Formula & Space group & Case & Functional & Remark & Result \\
\hline
gas-phase ligand-exchange reaction MoF5 + Al(CH3)2Cl → MoClF4 + Al(CH3)2F & - & - & PW6B95-D3(BJ)//ωB97X-D3(BJ) & not checked against measurements & enthalpy of reaction at 298 K -30.0 kJ/mol \\
gaseous RhBr(CO)3 & - & name: bromotricarbonylrhodium & ωB97X-D3(BJ) & - & net atomic charge of rhodium in the Hirshfeld scheme 0.18 e; net atomic charge of bromine in the Hirshfeld scheme -0.29 e; least positive net Hirshfeld charge on one coordinated CO -0.02 e; most positive carbonyl ligand charge (Hirshfeld) 0.07 e \\
gaseous InMe(OH) & - & name: hydroxo(methyl)indium & ωB97M-V//ωB97X-D3(BJ) & not checked against measurements & VIE 7.63 eV; adiabatic ionization energy 6.65 eV; vertical electron affinity 1.28 eV; adiabatic electron affinity E_ea 1.65 eV; vertical electron detachment energy of the anion 1.99 eV \\
beta-Si3N4 & P6_3/m, hexagonal & Cr_Si, charge 0, spin 1, about Cs symmetry, nucleus: Si with 4 N at 1.73 to 1.74 Å, 2.98 Å from the atom with the most spin & r²SCAN on HSE06 geometries & the isotropic part lacks core polarization & isotropic ²⁹Si hyperfine parameter A_iso -12.1 MHz; anisotropic ²⁹Si hyperfine constant b (A∥ = a + 2b) -1.01 MHz \\
gaseous NbH5 & - & name: niobium pentahydride & ωB97M-V//ωB97X-D3(BJ) & - & Nb 4d AO contribution to the excess-electron MO (optimized anion) 99 %; RMS orbital radius of the additional electron in the relaxed negative ion 1.3 Å \\
a-SiO2 with an OH site density of 4.1 sites/nm² & - & reaction O-H* + Ru(EtCp)2 → O-Ru(EtCp)* + EtCpH (Ru(EtCp)2 = bis(ethylcyclopentadienyl)ruthenium) at a full inhibitor layer of butanoic acid (bound by nPrCOOH + OH* → C4H7O2* + H2O; 3.4 per nm²), in-plane cell area 1.45 nm², pressure of the gas 10 Pa & transition-state theory on rev-vdW-DF2//r²SCAN+rVV10 & not checked against measurements; a higher saddle may lie on the way; one patch of a glass that a learned potential made; the slab has a lower form; with estimated vibrations & activation energy of the reaction from the adsorbed state, from the local Arrhenius slope at 250 °C 4.18 eV; log10 of the surface reaction rate constant relative to the adsorbed state, k in s⁻¹, T = 250 °C -29.2; log10(k_−1/s⁻¹) for the reverse step at 250 °C -0.5; log10 of the reaction probability at 250 °C -40.8 \\
Al & Fm-3m, cubic & V_Al & PBEsol + transition-state theory with r²SCAN vibrations & the same calculation in r2SCAN missed its lab check on diffusion in compounds, but not in pure metals & log₁₀ of the defect's own diffusivity (cm²/s, not multiplied by defect concentration) at 300 °C -6.9 \\
silicon substituted for aluminum at the coincidence-site-lattice (CSL) interface of Al3Sc(111) and Ru(0001) & - & area per solute 0.87 nm², surface cell ratio 3:13, relative rotation 16.1°, residual Ru strain 2.7% / 2.7% & RPBE & the same calculation in r2SCAN missed its lab check; an idealized interface, with no sites tried inside the Ru; the conductor would break within itself first & solute-induced change in the work of separation per solute atom in the Rice-Wang model, solute on the Ru side after fracture (negative = embrittling) 0.10 eV \\
a-Al2O3 with an OH site density of 7.2 sites/nm² & - & reaction B2H6 → B2H6* (in which its B-H bond parts), supercell area of 1.11 nm² & rev-vdW-DF2//r²SCAN+rVV10 & r2SCAN+rVV10 missed its lab check on barriers; includes a surface proton's move; one patch of a glass that a learned potential made; the slab has a lower form & activation energy from the adsorbed state 0.40 eV \\
monoclinic ZrO2(-111), hydroxylated (4.5 bridging OH per nm²) & - & reaction Hf(NMe2)4 → Hf(NMe2)3* + NMe2* (Hf(NMe2)4 = tetrakis(dimethylamido)hafnium), in-plane cell area 1.33 nm², pressure of the gas 10 Pa & transition-state theory on r²SCAN+rVV10 & this method missed its lab check on sticking probabilities; includes a rearrangement of the surface; the product can fall back, so it assumes a further step that takes 1 s; with estimated vibrations & log10(net TOF / s⁻¹) at 150 °C, without competing reactions -4.9; log10(net TOF / s⁻¹) at 250 °C, without competing reactions -3.9; log10(net TOF / s⁻¹) at 350 °C, without competing reactions -3.3; log10(net TOF / s⁻¹) at 450 °C, without competing reactions -4.2 \\
*SiHCH3 → *CH3 + *SiH on the Si-terminated (111) facet of CoSi2 & - & - & r²SCAN+rVV10//rev-vdW-DF2 & the same calculation in rev-vdW-DF2 missed its lab check & barrier height from the adsorbed reactant to the transition state 1.37 eV \\
rock salt Al0.67Sc0.33N with Gd on 8.33% of the cation sites & - & stress-free, one quasi-random Al28Sc16Gd4N48 cell & r²SCAN+rVV10 & this method missed its lab check & relative energy (wurtzite phase = 0) 159.4 meV per formula unit \\
substitutional N at the O site in amorphous In2O3 & - & mean over 4 sites with 3 In around the replaced O & hybrid DFT (HSE06) & a learned potential made the glass; not checked against measurements, and a related check on crystals missed; a single hole may be bound too weakly & effective correlation energy U_eff 0.48 eV \\
bond scission in SiHN(C(CH3)(NCH(CH3)2))(CH(CH3)2)* giving iPr-amd* + SiH* on CoSi(100) with mixed Co/Si termination & - & iPr-amd: N,N'-diisopropylacetamidinate & rev-vdW-DF2 & not checked against measurements & reaction energy E_rxn, non-interacting separate adsorbates -0.20 eV \\
HfF4(100) with one added HfF4 unit & - & reaction Hf* + 4 F* + 2 NH3(g) → HfF4(NH3)2(g) at the added Hf atom (originally bonded to 6 F), 1.52 nm² cell & r²SCAN+rVV10 & not checked against measurements & total reaction energy per atom removed 0.07 eV \\
amorphous InGaZnO4 & - & O atom (bonded to 2 In and 1 Ga; 3.87 Å from the defect) at an O vacancy (charge +2; the missing O was bonded to 3 In; nearest metals In at 2.1 Å, In at 2.2 Å, In at 2.2 Å, Zn at 3.0 Å and In at 3.2 Å) & LAK on r²SCAN geometries & such values missed their lab check; a learned potential made the glass & oxygen-17 quadrupolar coupling C_Q 5.28 MHz \\